Calculated properties

Task: estimate the r2SCAN meta-GGA result for P trapped at a vacancy of Rh in RhAl (space group Pm-3m) (P next to 8 Al and 6 Rh, including the vacancy's formation, P taken from PH3 with release of H2, removed Rh referred to the pure element) (remark: not checked against measurements).
Answer: solution energy (without zero-point energy) 3.84 eV and solution energy (with zero-point energy) 3.63 eV

Task: estimate the optB86b-vdW on r²SCAN geometries result for substitutional vanadium on the Al site in intermetallic Ru<sub>2</sub>Al<sub>3</sub> (space group I4/mmm) (the lowest of the inequivalent sites) (remark: not checked against measurements).
Answer: solution energy (against bulk V and bulk Al) 0.47 eV

Q: What does RPBE on rescaled r²SCAN geometries give for the bound P–vacancy pair, with the vacancy on the Ir site, in IrSi (iridium silicide) (space group Pnma) (P next to 5 Ir, one Si atom moved from its own site to a site of Ir, including the vacancy's formation, P taken from PH3 with release of H2, removed Ir referred to the pure element) (remark: not checked against measurements)?
A: The solution energy (without zero-point energy) is 2.01 eV and the solution energy (with zero-point energy from r2SCAN) is 1.85 eV.

Q: What does PBEsol on r²SCAN geometries give for substitutional Mn on the N site in TaN (tantalum nitride) (space group P-62m) (remark: not checked against measurements; may not be converged with the cell's size)?
A: The solution energy (against bulk Mn and N2) is 6.90 eV.